r²SCAN predicts that tetragonal EuAgSeF (No. 129) has a plasma frequency of 0.72 eV, a rms Fermi velocity of 1.40 ×10⁵ m/s, a resistivity times mean free path of 296 ×10⁻¹⁶ Ω m², a lowest plasma frequency of 0.61 eV, a highest plasma frequency of 0.77 eV and a resistivity times mean free path along best axis of 252 ×10⁻¹⁶ Ω m².